A neutral Ga vacancy defect in CuAu-ordered GaAs0.5Sb0.5 (P-4m2) (pure-element reservoirs, 32-atom supercell) was studied in DFT (PBE), where its formation energy equals 2.3 eV.
Neutral Se on the Te site (next to 1 Se and 1 Te) in SeTe (P2) (24-site supercell, μ_Se at the Se-rich limit) was studied in PET-MAD-S 1.6 (machine-learned potential) (remark: doubtful: it includes the strain energy of another functional's geometry), where its formation energy equals 0.0 eV.
A neutral W interstitial in vacancy-ordered double perovskite Cl6Rb2W (Fm-3m) (pure-element reservoirs, 36-atom supercell) was studied in SevenNet-0 (machine-learned potential), where its formation energy equals 4.1 eV.
Within RPBE, a neutral O vacancy (site 3 of 6) in HfZr3O8 (Amm2) (24-atom cell, from the pure elements) is found to have a formation energy of 6.0 eV.
Within DFT-LDA, a neutral Si vacancy defect (next to 2 Ge and 2 Si) in ordered Si0.5Ge0.5 (Cm) (30-site supercell, μ_Ge at the Ge-rich limit) is found to have a formation energy of 3.3 eV.
A neutral H interstitial in rock-salt ScC (Fm-3m) (54-atom cell, Sc-rich) was studied in PET-OMAD-S (machine-learned potential), where its formation energy equals -0.8 eV.
A neutral Ge vacancy defect (site 3 of 7) in ordered Si0.125Ge0.875 (P3m1) (72-site supercell, μ_Si at the Si-rich limit) was studied in DFT-LDA (remark: doubtful: it includes the strain energy of another functional's geometry), where its formation energy equals 2.8 eV.
Within PET-MAD-S 1.6 (machine-learned potential), a neutral N vacancy defect (site 4 of 4) in InN7Sc6 (C2/m) (pure-element reservoirs, 42-atom supercell) is found to have a formation energy of 4.5 eV.
A neutral O vacancy defect (site 2 of 3) in ordered Sn0.75Ge0.25O2 (Cmmm) (pure-element reservoirs, 24-atom supercell) was studied in DFT (PBEsol), where its formation energy equals 4.0 eV.
A neutral Sb vacancy defect (site 1 of 3) in BiSb3Se3Te3 (Cm) (pure-element reservoirs, 30-atom supercell) was studied in r2SCAN meta-GGA (remark: doubtful: it includes the strain energy of another functional's geometry), where its formation energy equals 1.7 eV.
Within r²SCAN+D3(BJ), a neutral In vacancy (6-fold site) in Zn3In2S6 (P3m1) (33-atom cell, from the pure elements) is found to have a formation energy of 5.5 eV.
Within DFT (PBE), a neutral O vacancy defect in ordered Hf0.5Zr0.5O2 (I4_1/a) (pure-element reservoirs, 24-atom supercell) (remark: doubtful: it includes the strain energy of another functional's geometry) is found to have a formation energy of 5.9 eV.